Simulation summary

- Cu11As3 (space group Amm2): r2SCAN meta-GGA spectral width of the indefinite-permittivity range 0.00 eV, average interband contribution to Im(ε) in the 800–2500 nm range 51
- CuAg12Au3 (space group P4/mmm, no. 123): r2SCAN meta-GGA Fermi-level density of states g(E_F) in the presence of SOC 0.26 per eV per atom
- La6Ag5Au (space group Cmmm, no. 65): r2SCAN meta-GGA spectral width of the indefinite-permittivity range 0.00 eV, average interband contribution to Im(ε) in the 800–2500 nm range 23
- Cs2H4TeO6 (space group C2/c, no. 15): HSE06 hybrid DFT calculated minimum direct band gap 4.79 eV, calculated E_gap with SO coupling 4.79 eV, calculated smallest direct gap including spin–orbit coupling (SOC) 4.79 eV
- Co2V2O7 (space group C2/m, no. 12): HSE06 hybrid DFT calculated minimum direct band gap 2.64 eV
- C7H8CuIN2O (space group P-1, no. 2): r²SCAN+rVV10 ratio of bulk modulus to shear modulus 2.17, longitudinal speed of sound 2.86 km/s, shear wave velocity 1.53 km/s, average speed of sound 1.71 km/s, Debye temperature 231 K, glass limit of κ_lat 0.68 W m-1 K-1
- CoMn3N4 (space group I-42m, no. 121): r2SCAN meta-GGA saturation magnetisation μ_0M_s 1.07 T, spin polarization of the density of states at the Fermi level 95 %
- Pd5Se (space group Cmmm): r2SCAN meta-GGA stiffness matrix element C44 30.1 GPa, stiffness matrix element C55 4.2 GPa, stiffness matrix element C66 52.6 GPa
- LaCoAl4Si2 (space group P4/mmm, no. 123): r2SCAN meta-GGA bulk modulus B_0 105 GPa
- BaPd2Ge (space group Cmcm, no. 63): r2SCAN meta-GGA color coordinate L* 74, CIELAB red-green coordinate a* 0.00, yellowness (b*) 6, chroma in the CIE L*a*b* colour space 6
- FeSeBr7 (space group Pc, no. 7): r²SCAN+U+rVV10 net spin moment 0.00 μB/atom
- K2PtAs2 (space group Cmcm): HSE06 hybrid DFT calculated band-gap energy 0.86 eV
- Cs3IrH6 (space group Fm-3m, no. 225): r2SCAN meta-GGA bulk modulus B_0 24 GPa
- La3Pd2AgIn3 (space group P-62m, no. 189): r2SCAN meta-GGA unscreened free-electron (Drude) plasma energy 3.16 eV, minimum principal-axis bare plasma energy ħω_p,min 2.15 eV, first (lowest) plasmon energy 11.71 eV, plasmonic figure of merit −ε′/ε″ at 633 nm 0.08, solar-weighted absorptance of an optically thick sample 43 %, daylight transmittance of a 10 nm film 26 %
- MgAl2Se2S2 (space group R-3m, no. 166): r²SCAN+rVV10 m_e* (DOS) 1.3 m_0, effective conduction band density of states (300 K) 3.7e+19 per cm³, energy offset of the second conduction band from the first 0.05 eV, hole effective mass m_h* 2.8 m_0, density-of-states mass m_d* for holes 6.4 m_0, hole effective density of states (Nv) at room temperature 4.1e+20 per cm³
- K2NaCdBr5 (space group Cmc21, no. 36): r²SCAN+rVV10 principal EFG component V_zz at the Na site 0.43 ×10²¹ V/m², η of the EFG at Na 0.77, magnitude of the Na quadrupole coupling constant 1.07 MHz, maximum sodium nuclear quadrupole resonance (NQR) frequency 0.587 MHz, principal EFG component V_zz at the Cd site -4.85 ×10²¹ V/m², η of the EFG at Cd 0.05